Computed values

Within r2SCAN+rVV10, CeAgH2Br8 (P-1) is found to have an EFG tensor eigenvalue Vzz for Ag of -9.00 ×10²¹ V/m², a η of the EFG at Ag of 0.17, an EFG tensor eigenvalue Vzz for H of 1.65 ×10²¹ V/m², a η of the EFG at H of 0.03, a magnitude of e²qQ/h at the H site of 0.114 MHz and a highest ν_NQR(H) of 0.086 MHz.

Rb4Ag2SbAs (Amm2) was studied in r2SCAN+rVV10, where its EFG tensor eigenvalue Vzz for Ag equals -20.0 ×10²¹ V/m², its η of the EFG at Ag equals 0.09, its EFG tensor eigenvalue Vzz for Sb equals -9.80 ×10²¹ V/m², its η of the EFG at Sb equals 0.44, its magnitude of e²qQ/h at the Sb site equals 129 MHz and its highest ν_NQR(Sb) equals 37.3 MHz.